N on O's site in amorphous InGaZnO4 (cooled at 270 K/ps), at an O site originally bonded to Zn at 1.89 Å, Zn at 1.95 Å, Zn at 2.10 Å, In at 2.17 Å by DD-PBE0 (remark: a learned potential made the glass; not checked against measurements, and a related check on crystals missed; a single hole may be bound too weakly; one site in one model) -> charge-state transition level (+1/0) under the CBM 1.20 eV, charge-state transition level (0/-1) under the CBM 1.63 eV, charge-state transition level (+1/0) referenced to the VBM 2.20 eV, charge-state transition level (0/-1) referenced to the VBM 1.77 eV